According to GGA-PBEsol, Ir$_7$Ge$_2$Si$_2$ (P3m1) has a DOS within ~0.4 eV of E$_F$ of 0.546 states/eV per atom.
According to PBEsol+U, NiTaF6 (P4/mmm) (P4/mmm order with 33% unlike pairs) has a DOS within ~0.4 eV of E$_F$ of 0.377 states/eV per atom, a spin polarization P close to the Fermi level of 1.93 %, a maximum spin magnetic moment on a single atom of 1.814 μ_B and a configurational energy (Fm$\bar{3}$m ordering taken as zero) of 303.5 meV atom⁻¹.